Relaxed structures from a DFT study of a Ge dangling bond (backed by two Si and one Ge) near the interface of SiO2 on relaxed Si0.5Ge0.5(001)

They can include metastable forms and reference structures, such as a clean host or a free molecule. Learned potentials proposed many of the starting structures, and made any amorphous part.

A reaction's end (Ge47H6O73Si89), relaxed in r2SCAN:
215
Lattice="11.1006 0 0 0 11.1006 0 0.0499 0.6202 30.3851" pbc="T T T"
O 10.584 5.451 0.184
O 10.96 0.371 0.336
O 5.382 9.2 0.414
O 3.551 10.986 0.435
Ge 6.667 1.165 0.52
Ge 1.744 7.347 0.523
Si 4.73 4.794 0.709
Si 6.638 6.322 0.742
Si 0.966 1.492 0.786
Si 9.554 4.435 0.918
Si 9.947 10.288 0.854
Si 5.87 8.321 1.714
Si 2.727 0.355 1.807
Ge 5.661 2.942 1.917
Si 2.891 5.747 1.898
Ge 0.143 8.584 1.949
Si 8.247 0.181 2.071
Ge 10.987 3.025 2.132
Si 8.228 5.669 2.311
Ge 4.264 7.198 3.241
Ge 4.146 1.61 3.283
Si 1.474 4.392 3.307
Si 6.992 9.756 3.308
Si 1.565 9.926 3.304
Ge 9.757 7.192 3.353
Ge 9.615 1.575 3.486
Si 6.969 4.187 3.543
Ge 5.546 0.099 4.641
Ge 0.063 0.134 4.707
Si 2.809 3.009 4.704
Ge 0.057 5.733 4.716
Ge 5.543 5.693 4.737
Si 2.885 8.554 4.698
Si 8.392 8.54 4.765
Si 8.347 2.941 4.932
Ge 1.457 1.582 6.092
Si 4.137 4.353 6.135
Ge 1.483 7.147 6.087
Ge 7.019 7.095 6.106
Si 4.184 9.901 6.117
Si 9.749 9.898 6.133
Ge 6.947 1.478 6.15
Si 9.759 4.371 6.156
Si 2.814 0.16 7.488
Ge 0.064 2.991 7.507
Ge 5.565 2.971 7.501
Si 2.788 5.715 7.504
Si 8.369 5.707 7.518
Ge 0.06 8.537 7.51
Ge 5.609 8.543 7.483
Si 8.367 11.228 7.517
Ge 4.156 1.568 8.902
Ge 9.726 1.571 8.873
Si 7.004 4.332 8.884
Si 1.45 4.35 8.9
Ge 4.174 7.129 8.86
Ge 9.721 7.123 8.899
Si 1.465 9.908 8.896
Si 7.008 9.887 8.897
Si 2.814 2.999 10.277
Si 8.377 2.978 10.262
Ge 0.016 5.68 10.278
Ge 5.577 5.709 10.25
Si 2.826 8.529 10.267
Si 8.344 8.533 10.275
Ge 0.047 11.274 10.275
Ge 5.608 11.267 10.279
Ge 1.456 7.085 11.636
Si 4.195 9.895 11.64
Si 9.706 9.906 11.619
Ge 1.459 1.61 11.68
Ge 7.031 1.598 11.681
Si 9.708 4.323 11.678
Si 4.169 4.362 11.651
Ge 6.976 7.12 11.664
Ge 11.094 8.504 12.943
Ge 5.623 3.073 13.038
Si 8.324 5.684 13.028
Si 2.855 11.272 12.999
Si 8.4 11.265 13.05
Ge 0.042 3.018 13.102
Si 2.787 5.665 13.062
Ge 5.558 8.531 13.07
Si 1.418 9.875 14.235
Ge 4.256 1.605 14.373
Ge 4.086 7.109 14.446
Ge 9.716 7.065 14.364
Si 7.05 9.872 14.397
Ge 9.745 1.583 14.481
Si 1.455 4.347 14.547
Si 6.956 4.451 14.516
Si 2.641 8.532 15.721
Ge 0.129 11.198 15.745
Ge 5.713 11.282 15.749
Si 8.345 3.03 15.813
Si 8.403 8.493 15.761
Si 2.841 2.894 15.863
Ge 0.072 5.838 15.903
Ge 5.518 5.867 15.944
Ge 3.803 10.258 16.832
Si 2.083 0.843 16.909
Si 10.193 9.435 16.976
Si 7.045 1.607 17.135
Si 0.847 7.799 17.113
Si 4.174 4.332 17.226
Si 6.937 7.367 17.247
Ge 9.777 4.34 17.257
H 10.918 3.429 17.734
O 8.013 0.884 18.226
O 7.565 6.252 18.249
O 10.415 1.166 18.306
O 3.156 5.114 18.304
O 6.368 8.53 18.263
H 3.991 9.909 18.299
H 10.263 2.114 18.426
Si 5.452 2.732 18.373
O 9.762 9.852 18.508
O 1.876 0.725 18.603
H 0.207 0.999 18.678
O 4.316 1.625 18.809
O 1.055 7.664 18.765
Si 8.759 5.545 19.065
Si 8.927 11.073 19.22
O 0.794 5.201 19.541
Si 2.892 1.587 19.551
O 2.141 3.008 19.564
Si 2.283 4.597 19.572
O 9.793 6.687 19.594
O 6.188 3.161 19.754
Si 0.291 6.715 19.837
Si 6.567 9.103 19.777
O 7.679 10.234 19.926
O 5.109 9.639 20.303
O 8.101 4.818 20.364
O 9.661 0.629 20.544
Si 6.657 4.244 20.841
O 6.977 7.894 20.806
O 5.517 5.389 20.889
O 3.159 1.08 21.043
O 2.94 4.992 20.982
O 3.828 7.433 21.017
O 0.616 7.111 21.364
Si 4.133 5.923 21.513
Si 4.285 8.912 21.502
Si 10.39 11.353 21.924
O 2.987 9.752 21.953
O 0.906 11.496 22.003
O 6.806 3.484 22.25
O 10.107 9.789 22.152
Si 2.494 11.28 22.205
Si 6.787 7.937 22.415
O 5.359 8.676 22.718
Si 0.448 6.789 22.937
O 6.836 6.442 23.009
O 9.756 1.152 23.091
O 4.129 5.827 23.125
O 7.949 8.737 23.149
O 10.956 5.311 23.24
Si 9.501 9.003 23.404
O 10.444 7.734 23.619
O 3.033 0.611 23.666
O 1.858 6.993 23.687
Si 6.454 3.064 23.768
O 5.091 2.215 23.863
O 7.601 2.081 24.315
Si 3.165 6.31 24.335
Si 9.196 1.91 24.391
O 9.887 3.341 24.459
Si 7.083 5.887 24.512
O 6.368 4.435 24.643
Si 10.081 4.917 24.551
Si 4 1.381 24.714
O 8.669 5.689 24.676
O 9.499 9.841 24.749
O 2.796 5.023 25.221
O 3.911 7.397 25.262
O 3.098 2.443 25.519
O 6.496 6.975 25.572
O 9.554 1.114 25.749
O 4.684 11.496 25.817
O 10.906 5.251 25.895
Si 10.026 10.692 25.969
O 0.546 10.609 26.058
Si 3.176 3.863 26.264
Si 5.148 7.558 26.295
O 5.197 9.108 26.767
O 4.61 4.109 26.964
Si 4.458 10.519 27.104
O 9.394 10.064 27.315
O 2.857 10.326 27.289
Si 1.369 10.906 27.425
O 2.139 3.85 27.476
Si 10.636 5.116 27.475
O 4.924 6.65 27.617
O 1.281 1.386 27.692
O 9.134 5.627 27.824
O 10.787 3.575 28.004
Si 5.166 5.118 28.094
O 6.731 4.733 28.233
O 0.622 6.082 28.202
Si 1.137 2.879 28.259
O 4.994 11.13 28.527
O 0.587 10.142 28.625
Si 10.135 9.635 28.677
Si 7.993 5.431 28.949
O 10.205 8.054 28.92
O 4.44 4.965 29.534
Si 0.236 7.019 29.468
O 7.448 6.819 29.632
H 7.454 2.308 29.679
O 1.534 2.868 29.82
O 9.308 10.313 29.881
O 8.607 4.471 30.122
Si 5.062 11.269 30.165
H 2.814 8.97 30.379

A reaction's end (Ge47H6O73Si89), relaxed in r2SCAN:
215
Lattice="11.1006 0 0 0 11.1006 0 0.0499 0.6202 30.3851" pbc="T T T"
O 10.466 5.521 0.121
O 10.962 0.374 0.321
O 5.375 9.192 0.409
O 3.537 10.97 0.443
Ge 6.648 1.166 0.525
Ge 1.694 7.329 0.483
Si 4.703 4.789 0.704
Si 6.623 6.307 0.736
Si 0.969 1.484 0.803
Si 9.935 10.287 0.807
Si 9.53 4.448 0.904
Si 5.858 8.309 1.709
Si 2.717 0.333 1.822
Ge 5.636 2.938 1.917
Si 2.859 5.747 1.88
Ge 0.114 8.576 1.922
Si 8.24 0.17 2.048
Ge 10.979 3.041 2.114
Si 8.205 5.657 2.316
Ge 4.241 7.19 3.229
Ge 4.133 1.597 3.29
Si 1.463 4.39 3.307
Ge 9.74 7.185 3.346
Si 6.986 9.748 3.299
Si 1.54 9.905 3.298
Ge 9.602 1.576 3.463
Si 6.945 4.176 3.546
Ge 5.54 11.188 4.642
Ge 0.046 0.131 4.696
Si 2.794 3 4.707
Ge 0.041 5.727 4.716
Ge 5.519 5.686 4.734
Si 2.866 8.541 4.696
Si 8.378 8.531 4.763
Si 8.332 2.928 4.925
Ge 1.44 1.571 6.092
Si 4.122 4.343 6.139
Ge 1.47 7.135 6.091
Ge 7.001 7.085 6.104
Si 4.169 9.888 6.115
Si 9.736 9.891 6.13
Ge 6.938 1.466 6.154
Si 9.743 4.357 6.153
Ge 0.048 2.978 7.512
Ge 5.553 2.958 7.505
Si 2.774 5.703 7.511
Si 8.353 5.695 7.517
Ge 0.048 8.531 7.511
Ge 5.592 8.53 7.487
Si 2.799 11.249 7.49
Si 8.356 11.216 7.524
Ge 4.142 1.555 8.905
Ge 9.718 1.553 8.886
Si 1.436 4.34 8.906
Si 6.993 4.318 8.89
Ge 4.161 7.114 8.872
Ge 9.709 7.112 8.898
Si 1.454 9.895 8.905
Si 6.992 9.875 8.901
Si 2.799 2.986 10.283
Si 8.368 2.963 10.27
Ge 5.566 5.69 10.263
Ge 11.108 5.675 10.286
Si 2.813 8.516 10.28
Si 8.332 8.521 10.276
Ge 0.039 11.254 10.297
Ge 5.59 11.252 10.286
Si 9.692 9.88 11.638
Ge 1.456 1.597 11.698
Ge 7.016 1.582 11.686
Si 4.154 4.343 11.664
Si 9.705 4.309 11.681
Ge 1.445 7.075 11.659
Ge 6.97 7.108 11.667
Si 4.18 9.881 11.657
Ge 5.606 3.047 13.05
Si 8.324 5.673 13.026
Ge 11.081 8.485 12.981
Si 2.853 11.265 13.028
Ge 0.038 3.008 13.115
Si 2.777 5.648 13.082
Ge 5.547 8.51 13.079
Si 8.377 11.245 13.056
Si 1.398 9.883 14.263
Ge 4.263 1.586 14.421
Ge 9.716 7.012 14.403
Si 7.03 9.851 14.412
Ge 9.719 1.574 14.474
Si 6.945 4.447 14.499
Ge 4.081 7.093 14.465
Si 1.456 4.323 14.574
Si 2.635 8.528 15.723
Si 8.31 3.02 15.791
Si 8.393 8.472 15.763
Ge 0.095 11.218 15.766
Ge 5.706 11.239 15.809
Si 2.83 2.865 15.894
Ge 0.057 5.76 15.966
Ge 5.527 5.84 15.951
Si 10.198 9.417 16.948
Ge 3.735 10.271 16.866
Si 1.995 0.868 16.982
Si 7.125 1.554 17.149
Si 0.844 7.774 17.087
Si 4.237 4.261 17.233
Ge 9.796 4.169 17.32
Si 6.966 7.317 17.256
O 10.919 2.832 17.777
O 8.342 0.908 18.071
O 7.667 6.194 18.202
O 6.383 8.446 18.313
H 3.943 9.874 18.32
Si 5.506 2.644 18.408
O 3.307 5.08 18.366
O 9.8 9.841 18.497
O 1.835 0.748 18.649
H 0.163 2.929 18.672
O 1.063 7.683 18.742
O 4.335 1.579 18.854
Si 8.804 5.477 19.093
Si 8.904 10.994 19.193
O 0.883 5.207 19.477
Si 2.889 1.563 19.57
O 2.203 3.017 19.615
Si 2.368 4.599 19.594
O 9.841 6.624 19.608
O 6.206 3.136 19.789
Si 0.343 6.702 19.808
Si 6.545 9.085 19.793
O 7.59 10.31 19.856
O 9.831 0.662 20.3
O 5.098 9.617 20.33
O 8.096 4.828 20.406
Si 6.661 4.231 20.869
O 5.525 5.38 20.912
O 7.048 7.957 20.863
H 10.381 3.151 20.954
O 2.944 5.009 21.037
O 3.137 1.057 21.069
O 3.86 7.425 21.09
O 0.693 7.112 21.326
H 10.854 3.508 21.4
Si 4.157 5.911 21.569
Si 4.296 8.91 21.558
Si 10.386 11.378 21.781
O 3 9.742 22.016
O 9.927 9.845 21.982
O 0.886 11.422 22.05
Si 2.485 11.268 22.239
O 6.804 3.478 22.28
Si 6.814 7.957 22.471
O 5.392 8.708 22.759
O 9.676 1.211 22.88
Si 0.522 6.866 22.911
O 6.826 6.449 23.032
O 4.165 5.796 23.181
O 11.014 5.413 23.267
O 7.976 8.709 23.259
Si 9.525 9.081 23.336
O 10.555 7.882 23.536
O 3.026 0.639 23.688
O 1.932 7.063 23.663
Si 6.476 3.059 23.802
O 5.072 2.281 23.917
Si 9.19 1.944 24.229
O 9.729 3.44 24.175
O 7.581 1.993 24.296
Si 3.186 6.33 24.36
Si 10.075 4.956 24.506
Si 7.132 5.916 24.536
O 9.621 9.993 24.628
Si 3.982 1.419 24.741
O 6.503 4.426 24.689
O 8.734 5.84 24.678
O 2.733 5.064 25.239
O 3.94 7.402 25.296
O 3.06 2.477 25.532
O 9.733 1.246 25.584
O 6.52 6.981 25.601
O 4.674 11.535 25.839
O 10.876 5.062 25.898
Si 10.136 10.812 25.877
O 0.643 10.672 26.023
Si 3.139 3.9 26.271
Si 5.18 7.577 26.323
O 5.245 9.136 26.764
O 4.587 4.169 26.933
Si 4.488 10.534 27.115
O 9.456 10.207 27.217
O 2.897 10.296 27.311
Si 1.426 10.918 27.424
O 2.131 3.879 27.507
Si 10.606 5.035 27.483
O 1.365 1.392 27.722
O 4.952 6.685 27.654
O 9.102 5.551 27.812
O 10.795 3.524 28.078
Si 5.147 5.135 28.098
O 6.697 4.703 28.25
O 0.567 6.06 28.166
Si 1.171 2.874 28.302
O 5.012 11.149 28.538
Si 10.142 9.687 28.586
O 0.605 10.154 28.591
O 10.188 8.093 28.772
Si 7.97 5.392 28.954
Si 0.17 7.041 29.397
O 4.403 4.966 29.526
O 7.442 6.792 29.628
H 7.419 2.299 29.672
O 9.317 10.334 29.81
O 1.585 2.863 29.856
O 8.58 4.439 30.134
Si 5.053 11.269 30.178
H 2.773 8.948 30.347

A reaction's end (Ge47H6O73Si89), relaxed in HSE06:
215
Lattice="11.1006 0 0 0 11.1006 0 0.0499 0.6202 30.3851" pbc="T T T"
O 10.5 5.495 0.162
O 10.966 0.371 0.345
O 5.379 9.19 0.431
Ge 6.662 1.16 0.535
Ge 1.713 7.321 0.514
O 3.553 10.971 0.457
Si 4.716 4.796 0.731
Si 0.969 1.487 0.805
Si 6.629 6.309 0.77
Si 9.944 10.282 0.815
Si 9.534 4.441 0.927
Si 5.862 8.31 1.729
Si 2.724 0.339 1.822
Ge 5.649 2.933 1.926
Si 2.872 5.74 1.908
Ge 0.123 8.573 1.937
Si 8.248 0.161 2.06
Ge 10.983 3.032 2.137
Si 8.215 5.656 2.338
Ge 4.249 7.191 3.247
Ge 4.139 1.6 3.298
Si 1.471 4.383 3.324
Si 6.995 9.743 3.312
Si 1.549 9.911 3.304
Ge 9.749 7.186 3.362
Ge 9.606 1.566 3.479
Si 6.954 4.169 3.558
Ge 5.545 11.184 4.646
Ge 0.053 0.124 4.706
Si 2.801 2.997 4.72
Ge 0.048 5.723 4.727
Ge 5.529 5.681 4.742
Si 2.871 8.545 4.703
Si 8.385 8.529 4.777
Si 8.338 2.923 4.937
Ge 1.448 1.566 6.101
Si 4.129 4.34 6.146
Ge 1.478 7.134 6.098
Ge 7.01 7.079 6.113
Si 4.174 9.887 6.122
Si 9.742 9.888 6.14
Ge 6.942 1.46 6.161
Si 9.748 4.353 6.162
Ge 0.054 2.974 7.519
Ge 5.558 2.955 7.51
Si 2.782 5.7 7.515
Si 8.361 5.688 7.524
Ge 0.053 8.526 7.518
Ge 5.598 8.526 7.491
Si 2.805 11.243 7.497
Si 8.362 11.21 7.529
Ge 4.147 1.55 8.91
Ge 9.724 1.548 8.891
Si 1.446 4.336 8.909
Si 7.001 4.312 8.893
Ge 4.167 7.111 8.876
Ge 9.714 7.106 8.904
Si 1.461 9.889 8.909
Si 6.999 9.869 8.904
Si 2.805 2.981 10.285
Si 8.372 2.959 10.271
Ge 5.573 5.686 10.262
Ge 11.116 5.669 10.287
Si 2.818 8.512 10.283
Si 8.336 8.515 10.278
Ge 0.046 11.247 10.299
Ge 5.596 11.245 10.288
Si 9.696 9.872 11.636
Ge 1.462 1.589 11.699
Ge 7.02 1.576 11.685
Si 4.161 4.337 11.661
Si 9.711 4.303 11.678
Ge 1.451 7.072 11.662
Ge 6.974 7.104 11.67
Si 4.185 9.874 11.659
Ge 5.612 3.043 13.047
Si 8.332 5.667 13.018
Ge 11.082 8.479 12.985
Si 8.382 11.235 13.05
Si 2.86 11.256 13.027
Ge 0.04 3 13.111
Si 2.786 5.64 13.075
Ge 5.549 8.504 13.084
Si 1.404 9.877 14.263
Ge 4.269 1.577 14.416
Ge 9.715 7.005 14.405
Si 7.038 9.847 14.409
Ge 9.713 1.568 14.468
Si 6.96 4.441 14.489
Ge 4.084 7.08 14.467
Si 1.463 4.318 14.559
Si 2.627 8.513 15.72
Si 8.323 3.026 15.79
Si 8.393 8.466 15.762
Ge 0.094 11.21 15.761
Ge 5.724 11.244 15.807
Si 2.833 2.861 15.88
Ge 5.546 5.822 15.939
Ge 0.059 5.742 15.953
Ge 3.754 10.251 16.848
Si 10.196 9.411 16.949
Si 2.022 0.845 16.959
Si 0.834 7.756 17.086
Si 7.14 1.567 17.158
Si 4.244 4.247 17.213
Ge 9.821 4.152 17.305
Si 6.961 7.317 17.256
H 10.807 3.076 17.789
O 8.373 0.93 18.062
O 7.665 6.216 18.213
O 3.325 5.14 18.295
O 6.362 8.444 18.299
H 3.937 9.859 18.308
Si 5.483 2.612 18.416
O 9.794 9.851 18.488
O 1.833 0.75 18.619
O 1.05 7.639 18.735
O 4.362 1.483 18.827
Si 8.799 5.442 19.05
Si 8.904 11.002 19.193
O 0.906 5.153 19.447
Si 2.907 1.543 19.537
O 2.338 3.033 19.474
Si 2.421 4.609 19.528
O 9.853 6.548 19.616
O 6.102 3.139 19.818
Si 0.352 6.64 19.795
Si 6.527 9.102 19.771
O 7.565 10.329 19.807
O 9.81 0.672 20.299
O 8.087 4.75 20.338
O 5.082 9.637 20.299
H 11.094 3.264 20.547
Si 6.65 4.218 20.864
O 7.035 8.001 20.86
O 2.993 5.016 20.968
O 5.562 5.409 20.958
O 3.087 1.077 21.053
O 3.869 7.448 21.059
O 0.725 7.008 21.315
O 0.041 2.862 21.416
Si 4.164 5.939 21.548
Si 4.283 8.938 21.53
Si 10.383 11.453 21.793
H 11.012 3.577 22.047
O 2.988 9.763 21.985
O 9.955 9.89 21.964
O 0.869 11.404 22.124
Si 2.465 11.284 22.238
O 6.826 3.472 22.275
Si 6.804 8.035 22.466
O 5.367 8.753 22.738
O 9.573 1.146 22.939
Si 0.469 6.805 22.891
O 6.85 6.535 23.042
O 4.099 5.848 23.156
O 7.937 8.851 23.227
O 10.976 5.338 23.258
Si 9.517 9.095 23.277
O 10.405 7.774 23.383
O 3.041 0.636 23.68
O 1.832 7.04 23.72
Si 6.452 3.087 23.795
O 5.088 2.246 23.891
Si 9.174 1.911 24.288
O 9.868 3.349 24.282
O 7.584 2.11 24.378
Si 3.14 6.344 24.363
Si 10.066 4.906 24.538
Si 7.091 5.929 24.522
O 6.371 4.48 24.631
O 9.736 9.865 24.64
Si 3.993 1.41 24.732
O 8.678 5.708 24.674
O 2.754 5.063 25.247
O 3.914 7.413 25.288
O 3.094 2.485 25.523
O 9.643 1.136 25.622
O 6.504 6.992 25.6
O 4.67 11.532 25.846
O 10.861 5.144 25.912
Si 10.139 10.731 25.89
O 0.647 10.677 26.053
Si 3.154 3.898 26.277
Si 5.157 7.581 26.314
O 5.225 9.135 26.763
O 4.585 4.163 26.971
Si 4.486 10.537 27.124
O 9.465 10.108 27.223
O 2.898 10.314 27.34
Si 1.423 10.921 27.448
O 2.127 3.867 27.496
Si 10.605 5.061 27.496
O 4.936 6.686 27.642
O 1.353 1.392 27.747
O 9.106 5.571 27.845
O 10.79 3.535 28.047
Si 5.147 5.149 28.115
O 0.577 6.057 28.197
Si 1.159 2.881 28.297
O 6.699 4.727 28.267
O 5.025 11.136 28.548
Si 10.152 9.659 28.61
O 0.607 10.143 28.609
O 10.203 8.076 28.843
Si 7.971 5.407 28.98
Si 0.191 7.023 29.44
O 4.416 5.001 29.55
H 7.438 2.298 29.685
O 7.441 6.798 29.663
O 9.328 10.337 29.816
O 1.551 2.881 29.856
O 8.581 4.449 30.153
Si 5.064 11.261 30.188
H 2.792 8.935 30.367

A reaction's end (Ge47H6O73Si89), relaxed in HSE06:
215
Lattice="11.1006 0 0 0 11.1006 0 0.0499 0.6202 30.3851" pbc="T T T"
O 10.439 5.549 0.147
O 10.952 0.355 0.352
O 5.378 9.181 0.423
Ge 6.651 1.153 0.53
Ge 1.691 7.318 0.5
O 3.545 10.955 0.465
Si 4.707 4.791 0.729
Si 0.963 1.467 0.795
Si 6.625 6.301 0.768
Si 9.934 10.266 0.83
Si 9.527 4.453 0.922
Si 5.859 8.304 1.724
Si 2.715 0.328 1.827
Ge 5.64 2.928 1.924
Si 2.861 5.742 1.899
Ge 0.117 8.563 1.945
Si 8.238 0.158 2.059
Ge 10.989 3.038 2.111
Si 8.205 5.648 2.343
Ge 4.241 7.189 3.24
Ge 4.133 1.594 3.297
Si 1.469 4.38 3.318
Si 6.988 9.739 3.311
Si 1.544 9.902 3.308
Ge 9.741 7.177 3.366
Ge 9.606 1.573 3.462
Si 6.944 4.161 3.559
Ge 5.54 11.179 4.645
Ge 0.046 0.126 4.699
Si 2.798 2.995 4.716
Ge 0.045 5.715 4.726
Ge 5.521 5.679 4.739
Si 2.869 8.539 4.705
Si 8.38 8.526 4.776
Si 8.337 2.918 4.931
Ge 1.444 1.563 6.096
Si 4.125 4.337 6.146
Ge 1.476 7.127 6.097
Ge 7.004 7.075 6.109
Si 4.172 9.883 6.122
Si 9.739 9.887 6.136
Ge 6.943 1.454 6.157
Si 9.746 4.347 6.16
Ge 0.053 2.969 7.517
Ge 5.56 2.952 7.505
Si 2.779 5.695 7.517
Si 8.359 5.685 7.519
Ge 0.052 8.524 7.513
Ge 5.596 8.523 7.491
Si 2.802 11.242 7.491
Si 8.361 11.207 7.529
Ge 4.145 1.549 8.903
Ge 9.725 1.543 8.89
Si 1.442 4.331 8.91
Si 7.004 4.309 8.889
Ge 4.168 7.106 8.877
Ge 9.713 7.103 8.899
Si 1.461 9.887 8.903
Si 7 9.865 8.904
Si 2.806 2.979 10.283
Si 8.377 2.959 10.27
Ge 5.579 5.682 10.26
Ge 11.112 5.666 10.287
Si 2.819 8.513 10.277
Si 8.337 8.509 10.277
Ge 0.047 11.241 10.298
Ge 5.593 11.245 10.281
Si 9.699 9.864 11.635
Ge 1.464 1.585 11.696
Ge 7.019 1.578 11.675
Si 4.165 4.338 11.655
Si 9.71 4.301 11.687
Ge 1.449 7.075 11.651
Ge 6.979 7.096 11.675
Si 4.188 9.873 11.654
Ge 5.619 3.047 13.044
Si 8.332 5.663 13.039
Ge 11.081 8.468 12.989
Si 8.373 11.229 13.033
Si 2.863 11.252 13.024
Ge 0.05 2.999 13.112
Si 2.794 5.654 13.058
Ge 5.553 8.502 13.079
Si 1.414 9.863 14.259
Ge 4.29 1.566 14.402
Ge 9.727 6.991 14.429
Si 7.049 9.836 14.403
Ge 9.705 1.543 14.456
Si 6.949 4.442 14.513
Ge 4.085 7.089 14.463
Si 1.5 4.335 14.552
Si 2.631 8.512 15.726
H 0.081 2.975 15.754
Si 8.311 3.011 15.803
Si 8.403 8.467 15.77
Ge 0.106 11.188 15.751
Ge 5.723 11.226 15.791
Si 2.884 2.863 15.864
Ge 0.069 5.728 15.993
Ge 5.529 5.848 15.96
H 0.266 2.683 16.422
Ge 3.759 10.253 16.849
Si 2.039 0.851 16.96
Si 10.207 9.41 16.96
Si 7.112 1.546 17.148
Si 0.841 7.755 17.098
Si 4.236 4.265 17.237
Si 6.938 7.366 17.268
Ge 9.714 4.206 17.397
O 8.305 0.884 18.075
O 10.628 2.872 18.19
O 7.599 6.287 18.28
O 6.353 8.52 18.293
H 3.956 9.879 18.312
Si 5.512 2.663 18.408
O 3.253 5.045 18.35
O 9.804 9.861 18.496
O 1.869 0.754 18.622
O 1.068 7.652 18.749
O 4.335 1.618 18.867
H 11.019 3.138 19.024
Si 8.752 5.552 19.124
Si 8.902 11.002 19.203
O 0.848 5.193 19.522
Si 2.888 1.571 19.572
Si 2.341 4.59 19.606
O 9.83 6.661 19.629
O 2.182 3.011 19.665
O 6.252 3.16 19.761
Si 0.331 6.703 19.829
Si 6.529 9.111 19.793
O 7.601 10.306 19.88
O 9.824 0.664 20.314
O 5.088 9.643 20.335
O 8.089 4.871 20.441
O 7.011 7.961 20.848
Si 6.664 4.234 20.874
O 5.507 5.357 20.928
O 2.933 5.04 21.025
O 3.148 1.04 21.059
O 3.883 7.438 21.1
O 0.68 7.125 21.342
Si 4.15 5.919 21.575
Si 4.301 8.927 21.565
Si 10.397 11.4 21.788
O 3.001 9.745 22.031
O 9.94 9.877 22.02
O 0.897 11.438 22.04
Si 2.492 11.273 22.239
O 6.805 3.457 22.268
Si 6.805 7.966 22.457
O 5.4 8.738 22.761
O 9.72 1.262 22.882
Si 0.51 6.88 22.926
O 6.801 6.463 23.028
O 4.14 5.802 23.183
O 7.984 8.699 23.225
O 10.986 5.433 23.271
Si 9.519 9.093 23.351
O 10.562 7.909 23.558
O 3.03 0.65 23.685
O 1.915 7.059 23.683
Si 6.488 3.049 23.793
O 5.103 2.244 23.913
Si 9.217 1.959 24.242
O 9.763 3.449 24.23
O 7.611 2.01 24.294
Si 3.172 6.329 24.37
Si 10.066 4.979 24.52
Si 7.109 5.916 24.524
Si 3.997 1.412 24.739
O 6.487 4.424 24.664
O 8.707 5.835 24.668
O 9.555 9.986 24.658
O 2.738 5.063 25.252
O 3.927 7.398 25.306
O 3.097 2.487 25.525
O 9.741 1.236 25.59
O 6.5 6.972 25.596
O 4.669 11.525 25.846
O 10.857 5.13 25.911
Si 10.112 10.799 25.891
O 0.617 10.625 26.021
Si 3.148 3.9 26.28
Si 5.17 7.573 26.325
O 5.234 9.131 26.765
O 4.582 4.178 26.963
Si 4.477 10.525 27.119
O 9.441 10.218 27.244
O 2.885 10.295 27.302
Si 1.41 10.903 27.408
O 2.125 3.858 27.5
Si 10.595 5.042 27.492
O 1.337 1.381 27.672
O 4.957 6.689 27.662
O 9.095 5.55 27.84
O 10.783 3.515 28.041
Si 5.146 5.146 28.121
O 0.562 6.035 28.206
Si 1.151 2.854 28.273
O 6.692 4.706 28.279
O 4.996 11.128 28.548
Si 10.143 9.684 28.597
O 0.601 10.161 28.595
O 10.205 8.091 28.76
Si 7.966 5.391 28.981
Si 0.163 7.037 29.414
O 4.404 4.993 29.55
H 7.425 2.289 29.678
O 7.439 6.784 29.662
O 1.553 2.82 29.827
O 9.325 10.307 29.834
O 8.58 4.436 30.155
Si 5.052 11.252 30.187
H 2.772 8.933 30.357
